{"formula": "Ba3Ti2ZrO9", "sg": "Cmmm", "xc": "MACE-MPA-0 (machine-learned potential)", "volume [Å³ per atom]": 13.9}
{"formula": "Sb (antimony)", "case": "isolated sheet", "xc": "r2SCAN", "remark": "doubtful: it relaxed to a cell whose proportions differ from the given one's by over 8%", "mean in-plane Young's modulus of the sheet [N/m]": 24.49}
{"formula": "ZrTi3O8", "sg": "No. 12", "case": "(001) plane strained biaxially by +2%", "xc": "LDA", "energy relative to the unstrained cell [meV/atom]": 8.383, "mean in-plane stress, positive in tension [GPa]": 6.452}
{"formula": "InBPSb", "sg": "No. 25", "xc": "PET-MAD-S 1.6 (machine-learned potential)", "lowest optical phonon at the zone centre (negative if imaginary) [cm⁻¹]": 72.71}
{"formula": "Si2GeSn", "sg": "P3m1", "case": "-1% biaxial strain in the (0001) plane", "xc": "PBE", "lattice constant a [Å]": 4.074, "lattice constant c [Å]": 6.828, "density [g/cm³]": 4.188, "mean distance to the nearest neighbour [Å]": 2.477, "shortest distance from Ge to its first shell of neighbours [Å]": 2.441, "longest distance from Ge to its first shell of neighbours [Å]": 2.477}
{"formula": "NbSnS4", "sg": "P2/m", "case": "-2.25% uniaxial strain along [010]", "xc": "optB88-vdW", "density of states within about 0.2 eV of the Fermi level [states/eV per atom]": 0.408}
{"formula": "Ni4Si3Ge", "sg": "No. 6", "case": "(010) plane strained biaxially by -2.25%", "xc": "GFN1-xTB (tight binding)", "remark": "doubtful: it relaxed to a cell whose proportions differ from the given one's by over 8%", "energy relative to the unstrained cell [meV/atom]": 5.242, "mean in-plane stress, positive in tension [GPa]": -2.503}
{"formula": "TiSe2", "case": "sheet, on the lattice of TiS2", "xc": "SevenNet-0 (machine-learned potential)", "remark": "without LO-TO splitting", "highest zone-center phonon [cm⁻¹]": 324}